Au₈In₂SnPbSb₄ (Cmmm, orthorhombic), +4.5% shear, axes [100] and [010] | HSE06 | density of states within about 0.4 eV of the Fermi level 0.376 states/eV per atom | energy relative to the unstrained cell -0.429 meV/atom | shear stress -0.101 GPa
C₃H₅N₃O₄ (Cc, monoclinic), at 6 gigapascals | PBEsol+D3(BJ) | calculated smallest direct gap 3.401 eV
CaBeSbH (P3m1) | PBEsol | hole mass (harmonic mean over directions) 0.553 m_e | shear modulus (Hill average) 43.17 GPa | Young's modulus (Hill average) 103.1 GPa | elastic constant C11 138.1 GPa | elastic constant C12 32.89 GPa
Cu2GaAlS4 (I-4), +1.5% uniaxial strain along [110] | HSE06 | volume 18.9 Å³ per atom